optB88-vdW gives VRuNb2O8 in Immm (remark: doubtful: it includes the strain energy of another functional's geometry) an energy of mixing ΔE_mix (reference states: RuNbO4 and VNbO4, both in space group Cmmm) of -6.064 meV per atom.